Calculated properties

* CaScAl6 [#123]: N12 density of electronic states g(E) within roughly 0.2 eV on either side of the Fermi level 0.354 states/eV per atom
* Y4SeTe5 [C2/m]: MACE-MPA-0 (machine-learned potential) compression modulus 29 GPa
* rock-salt VN: DFT-PBEsol (remark: without LO-TO splitting) ω_max(Γ) 393 cm⁻¹
* Ti5Pd2NiSi8 [#6], (001) biaxial strain, ε = -2%: PET-OMat-S (machine-learned potential) volume 14.2 Å3/atom
* La4RhCu3 [#25]: DFT-PBEsol compression modulus 57 GPa
* AlTa2W8 [#12]: PET-MAD-S 1.6 (machine-learned potential) compression modulus 207 GPa
* K2ScInO4 [#187], (0001) biaxial strain, ε = +1%: DFT-PBEsol electron effective mass 0.49 m_e
* Gd3ZrO [#115]: PBEsol+U net spin moment 0.00 μ_B/atom
* Cu3Se2 [#155], (0001) biaxial strain, ε = +3.6%: DFT (LDA) density of electronic states g(E) within roughly 0.2 eV on either side of the Fermi level 0.668 states/eV per atom
* PbSiGe2 [#38], -0.8% uniaxial deformation along [100]: DFT-PBEsol density of electronic states g(E) within roughly 0.2 eV on either side of the Fermi level 0.097 states/eV per atom, strain energy per atom 0.536 meV atom⁻¹, applied uniaxial stress (σ > 0 for tension) -0.648 GPa
* YMn2C2 [I4/mmm]: DFT-r2SCAN (remark: doubtful: it relaxed to a cell whose proportions differ from the given one's by over 8%) volume 11.8 Å3/atom
* C14H24Sn2 [C2/m], on the lattice of C14H24Ge2: HSE06+BSE lowest direct exciton binding energy 2.128 eV, n at 589 nm including e–h interaction 1.797